compound  symmetry  case  method  remark  result
C6F8O4  P-1  -  HSE06+D3  doubtful  mean electron mass 5.02 m_e
RhBaO$_6$Br  P312, No. 149  -  PBEsol  doubtful: two programs disagree under PBEsol  energy of formation -0.9 eV/atom
Ti$_3$STe$_5$  P3m1, No. 156  (0001)-plane biaxial strain: +1%  r2SCAN+D3(BJ)  -  density of states within about 0.2 eV of the Fermi level 0.400 states/eV per atom; energy relative to the unstrained cell 1.588 meV/atom; mean in-plane stress, positive in tension 1.018 GPa
MnNi2Bi3S6  C2/m  -  r2SCAN  -  net moment 0.5 μB/atom